Simulation summary

crystal, system, method, remark, binding energy (positive if bound) relative to interstitial F 8.8 Å into the Si0.5Ge0.5 (Fermi level at the VBM of Si0.5Ge0.5) [eV], binding energy (positive if bound) relative to interstitial F 8.8 Å into the Si0.5Ge0.5 (Fermi level at mid-gap of Si0.5Ge0.5) [eV], binding energy (positive if bound) relative to interstitial F 8.8 Å into the Si0.5Ge0.5 (Fermi level at the CBM of Si0.5Ge0.5) [eV]
a Ge dangling bond (backed by two Si and one Ge) with added F near the interface of SiO2 on relaxed Si0.5Ge0.5(001), 1.4 Å into the Si0.5Ge0.5 from interface 1, DFT-HSE06, "one site in one model; the site was built around H, so may be tight; a lower structure may be missing; not checked against measurements", 1.38, 1.88, 1.13